{"compound": "Nb2Ru3Ni3Al4", "space_group": "P1", "system": "neutral Al vacancy (next to 5 Al, 1 Nb, 4 Ni and 4 Ru), 36-atom cell", "method": "HSE", "density of states within about 0.4 eV of the Fermi level [states/eV per atom]": 0.321}
{"compound": "Sc2Ag3", "space_group": "I4/mmm", "method": "HSE", "remark": "doubtful: it includes the strain energy of another functional's geometry", "formation energy [eV/atom]": -0.27}
{"compound": "galena (PbS)", "space_group": "No. 225", "system": "Pb-site Se (SePb), 1 in 16", "method": "GGA-PBEsol", "remark": "doubtful: the moment doesn't fit the electron count, so bands are partly filled on this k-mesh", "net spin moment of the cell [μB]": 0.667, "largest spin moment on one atom [μB]": 0.161}
{"compound": "Cs2NiCl5(100)", "space_group": "No. 107", "system": "7.2 Å film", "method": "r2SCAN+rVV10", "remark": "doubtful: it includes the strain energy of another functional's geometry", "surface energy [J/m2]": 0.19}
{"compound": "FrK2AgAu2Bi2", "space_group": "C2/m", "method": "GAM", "elastic Debye temperature [K]": 103.0}
{"compound": "TiWMn4", "space_group": "No. 216", "system": "neutral H at an interstitial site (H_{i}), 24-atom cell, from the pure elements", "method": "r2SCAN+SOC", "remark": "doubtful: it includes the strain energy of another functional's geometry", "formation energy [eV]": 0.31}
{"compound": "HfNi6Si6(10-11)", "space_group": "No. 191", "system": "7.4 Å film", "method": "SOGGA", "density of states within about 0.2 eV of the Fermi level [states/eV per atom]": 0.668}
{"compound": "Sr2Au4Ga3Al", "space_group": "C222", "system": "Ag substituting for Au (site 3 of 3), 1 in 12", "method": "r²SCAN", "substitution energy [eV]": 1.07}
{"compound": "CaNi4Ge6(001)", "space_group": "No. 121", "system": "8.7 Å film", "method": "HSE", "remark": "doubtful: it includes the strain energy of another functional's geometry", "surface energy [J/m2]": 0.71}
{"compound": "SrCa2LaIr", "space_group": "No. 123", "method": "rev-vdW-DF2", "density of states within about 0.4 eV of the Fermi level [states/eV per atom]": 0.751}
{"compound": "Pt3Pd2(110)", "space_group": "No. 139", "system": "3.9 Å film", "method": "N12", "remark": "doubtful: it includes the strain energy of another functional's geometry", "surface energy [J/m2]": 1.95}
{"compound": "ordered Ta0.5Nb0.5Al", "space_group": "No. 123", "system": "neutral Nb on the Ta site (NbTa), 32-atom cell, from the pure elements", "method": "TM", "formation energy [eV]": -0.18}
{"compound": "In4NP3", "space_group": "Amm2", "system": "Si substituting for In (next to 4 P), 1 in 16", "method": "r²SCAN", "lattice constant a [Å]": 3.987, "lattice constant b [Å]": 8.011, "lattice constant c [Å]": 11.29, "mean distance from the doped site to its 4 nearest neighbours [Å]": 2.247, "change in volume per atom [%]": -1.884}
{"compound": "VCo2", "space_group": "C2/m", "method": "DFT-LDA", "density of states within about 0.4 eV of the Fermi level [states/eV per atom]": 1.489, "spin polarisation near the Fermi level [%]": -27.00, "largest spin moment on one atom [μB]": 0.723}
{"compound": "TiMnPtAl", "space_group": "No. 216", "system": "Ti-site vanadium, 1 in 8", "method": "r2SCAN+rVV10", "calculated widest gap near the Fermi level [eV]": 0.490, "calculated gap between filled and empty levels [eV]": 0.000}
{"compound": "Sr2Ca6IrPd", "space_group": "No. 225", "system": "neutral N at an interstitial site (N_{i}), 40-atom cell", "method": "r²SCAN", "largest shift of a host atom [Å]": 0.375}
{"compound": "Ca2Ag7Al3", "space_group": "No. 10", "system": "neutral Ca on the Ag site (CaAg) (site 2 of 5), 24-atom cell, from the pure elements", "method": "GGA-PBEsol", "formation energy [eV]": 0.46}
{"compound": "YScCu", "system": "(110) film, about 12 Å thick (on the ordered crystal's own axes), with Pd for the outermost Cu", "method": "HSE", "magnetic moment [μB/atom]": 0.07}
{"compound": "cubic perovskite BaNbO3", "system": "O-site Cl (ClO), 1 in 24", "method": "DFT-LDA", "remark": "doubtful: it includes the strain energy of another functional's geometry", "substitution energy [eV]": 4.87}
{"compound": "InAu2Sb(11-20)", "space_group": "No. 166", "system": "8.3 Å film", "method": "GGA-PBEsol", "surface energy [J/m2]": 0.58}
{"compound": "VB", "space_group": "No. 62", "method": "r²SCAN", "lattice constant a [Å]": 5.648, "lattice constant b [Å]": 2.966, "lattice constant c [Å]": 4.295}
{"compound": "Mg15Co", "space_group": "No. 187", "system": "Mg-site Li (LiMg) (site 5 of 5), 1 in 45", "method": "r2SCAN+rVV10", "density of states within about 0.4 eV of the Fermi level [states/eV per atom]": 0.346, "spin polarisation near the Fermi level [%]": -7.86, "largest spin moment on one atom [μB]": 1.985}
{"compound": "HfCo2Ga5(100)", "space_group": "No. 139", "system": "9.8 Å film", "method": "r²SCAN", "work function [eV]": 4.49}
{"compound": "MgCdZn4S6", "space_group": "P3m1", "system": "neutral S vacancy (site 4 of 6), 36-atom cell, from the pure elements", "method": "HSE", "formation energy [eV]": 4.17}